{"compound": "SiH2(NEt2)2 adsorbed on Si(111), with one CH3 on each top Si atom", "system": "non-dissociative adsorption, θ = 0.65 nm⁻²", "method": "HSE06-D3//r2SCAN+rVV10", "remark": "not checked against measurements", "adsorption energy (negative if bound) [eV]": -0.56}
{"compound": "Si(OEt)4 adsorbed on amorphous SiO2 with 4.1 Si-CH3 per nm²", "system": "coverage 0.69 per nm², intact", "method": "ωB97M-V//r2SCAN+rVV10", "remark": "not checked against measurements; one small patch, and a learned potential made the glass", "adsorption energy (negative if bound) [eV]": -0.88}
{"compound": "acetic acid adsorbed on hydroxylated α-Al2O3(0001), with 15.3 bridging OH per nm²", "system": "non-dissociative adsorption, θ = 0.73 nm⁻²", "method": "RPA+rSE@PBEsol//r2SCAN+rVV10", "remark": "not checked against measurements", "adsorption energy (negative if bound) [eV]": -0.93}
{"compound": "CH₄ on amorphous HfO₂ with 6.7 OH/nm²", "system": "non-dissociative adsorption, θ = 0.84 nm⁻²", "method": "rev-vdW-DF2//r2SCAN+rVV10", "remark": "not checked against measurements; one small patch, and a learned potential made the glass", "adsorption energy (negative if bound) [eV]": -0.24}